formula; case; theory; remark; Bader effective charge of Ba, positive for electron loss [e]; spin moment of the whole cell (N↑ − N↓) [μ_B]
one Ba interstitial in FSG (SiOF) with 7% F; charge state q = +2, lowest-energy site per supercell, averaged over supercells; r2SCAN meta-GGA; the glass is a bond-switching model; 1.79; 0